Simulation summary

Q: What does HSE06 give for the (001) surface of tetragonal Na$_{4}$InBr$_{5}$ in I4/m (12.2 Å thick)?
A: The surface energy γ is 0.07 J/m^2.

Task: estimate the HSE06 result for the (101) surface of tetragonal ScZr$_{4}$In$_{5}$ in P4/mmm (9.3 Å thick) (remark: doubtful: it includes the strain energy of another functional's geometry).
Answer: surface energy γ 1.56 J/m^2

Task: estimate the N12-SX result for the (100) surface of tetragonal Cs$_{2}$MgCl$_{4}$ in I4/mmm (12.6 Å thick) (remark: doubtful: it includes the strain energy of another functional's geometry).
Answer: surface energy γ 0.19 J/m^2

Q: What does HSE06 give for the (101) surface of TaNb9 in P4/mmm (9.6 Å film) (remark: doubtful: it includes the strain energy of another functional's geometry)?
A: The surface energy γ is 2.46 J/m^2.

Task: estimate the r2SCAN result for the (100) surface of orthorhombic In$_{3}$Al$_{2}$P$_{2}$As$_{3}$ in Imm2 (6.2 Å thick).
Answer: surface energy γ 0.78 J/m^2

Task: estimate the SevenNet-0 (machine-learned potential) result for the (110) surface of Pt2Ni3Al5 in P4/mmm (8.3 Å film).
Answer: surface energy γ 1.06 J/m^2

Task: estimate the PBEsol result for the (101) surface of tetragonal VPd$_{3}$Cu$_{2}$ in P4/mmm (13.2 Å thick).
Answer: surface energy γ 2.07 J/m^2

Q: What does MACE-MPA-0 (machine-learned potential) give for the (10-11) surface of Co2CuSn4 in R-3m (3.5 Å film)?
A: The surface energy γ is 0.76 J/m^2.